reduced-density amorphous InGaZnO₄ (ρ = 5.24 g cm⁻³), O atom (bonded to 1 In and 2 Ga; 3.26 Å from the defect) at an O vacancy (charge +2; the missing O was bonded to 2 Ga and 2 Zn; nearest metals Zn at 1.8 Å, Zn at 2.5 Å, Ga at 2.5 Å, Ga at 2.6 Å and Zn at 3.5 Å) | LAK on r2SCAN geometries (remark: such values missed their lab check; a learned potential made the glass; includes a lasting rearrangement of the glass) | ¹⁷O C_Q 5.10 MHz